Calculated properties

When amorphous 70.9Al₂O₃-10.9P₂O₅-18.2SiO₂ (mol%) is calculated with DFT-r2SCAN (remark: a learned potential made the glass), the DC dielectric constant is 6.62.
We ran DFT-r2SCAN on amorphous 51.9ZnO-23.5In₂O₃-24.7SiO₂ (mol%) (remark: a learned potential made the glass) and found that its DC dielectric constant is 12.4.
We ran DFT-r2SCAN on amorphous 47.2In₂O₃·42.5ZnO·10.2Ga₂O₃ (remark: a learned potential made the glass) and found that its DC dielectric constant is 14.9.
When amorphous 55.1La₂O₃-30.5SiO₂-14.4Nb₂O₅ (mol%) is calculated with DFT-r2SCAN (remark: a learned potential made the glass), the DC dielectric constant is 21.3.